Ti2S [P63/mmc, No. 194] (keeping the Ti2Se lattice) was studied in DFT-PBEsol (remark: without LO-TO splitting), where its maximum zone-center phonon frequency (no LO-TO splitting) equals 303 cm⁻¹. zinc-blende InP [F-43m] (+2.4% uniaxial strain along [110]) was studied in GFN1-xTB (tight binding), where its energy relative to the unstrained structure equals 3.336 meV atom⁻¹ and its σ (uniaxial, tension positive) equals 1.690 GPa. Within PET-MAD-S 1.6 (machine-learned potential), Sc2In2S [R-3m, No. 166] (under uniaxial strain of -1.5% in the [11-20] direction) is found to have a V/N of 22.1 A^3/atom. Within HISS, HfSe2 [Pnma, No. 62] is found to have a V/N of 20.7 A^3/atom. Within HSE06+D3(BJ), BiIn2SbTe6 [Cm] (+4.5% shear strain between [100] and [010]) is found to have an energy relative to the unstrained structure of 2.805 meV atom⁻¹ and a shearing stress of 0.646 GPa. Hf4C2SiSn [P-6m2, No. 187] was studied in PET-OMAD-S (machine-learned potential) (remark: without LO-TO splitting), where its maximum zone-center phonon frequency (no LO-TO splitting) equals 589 cm⁻¹. HfAgZn4 [P4/mmm] was studied in DFT-HSE06, where its calculated electronic band gap equals 0.00 eV. Within DFT-HSE06, InGaAsBi [P-4m2, No. 115] is found to have a lowest q = 0 optical phonon frequency ν_opt (minus sign if imaginary) of 31.64 cm⁻¹. Li5TlO4 [P2/m, No. 10] was studied in DFT-HSE06, where its calculated electronic band gap equals 3.33 eV. NaCu2 [Fd-3m, No. 227] was studied in HISS, where its Poisson's ratio (Voigt–Reuss–Hill average) equals 0.268, its longitudinal wave speed cL in a polycrystal equals 4.230 km/s, its transverse acoustic velocity vT in polycrystalline form equals 2.380 km/s and its elastic-constant Debye temperature TD equals 311.7 K. Within DFT-PBEsol, Cs2SnH6 [Fm-3m, No. 225] is found to have a lowest q = 0 optical phonon frequency ν_opt (minus sign if imaginary) of 63.45 cm⁻¹. In the lab, LiTaO3 (R3c) shows a refractive index of 2.1834 (single crystal, at 600 nm). Within HSE06+BSE, ferroelectric LiTaO3 is found to have an Eb^exc of the direct-exciton ground state of 0.565 eV, an EX (lowest bright state) of 4.513 eV and a real part of the complex refractive index at 589 nm with excitonic effects of 2.367. YIn [Pm-3m, No. 221] (keeping the YAg lattice) was studied in DFT-r2SCAN, where its calculated electronic band gap equals 0.00 eV. Within DFT-PBEsol, HfTaNb [P3m1, No. 156] (remark: without LO-TO splitting) is found to have a maximum zone-center phonon frequency (no LO-TO splitting) of 141 cm⁻¹. ZnSc2In [Cmcm, No. 63] was studied in DFT-PBEsol (remark: doubtful: the cells may differ in a second way, such as a distortion that only some of them made, so their differences needn't come from the stated change), where its ρ(300 K) equals 30.4 μΩ-cm. Hg3S2Te [P3m1, No. 156] was studied in Stillinger-Weber (force field), where its lowest q = 0 optical phonon frequency ν_opt (minus sign if imaginary) equals 37.24 cm⁻¹.